Calculated properties

zinc-blende Al<sub>0.75</sub>Sc<sub>0.25</sub>N co-doped with 4.17% Ca on the cation sublattice and 4.17% O on the anion sublattice, stress-free, one quasi-random Al34Sc12Ca2N46O2 cell by r2SCAN+rVV10 -> average volume per cation 23.08 Å3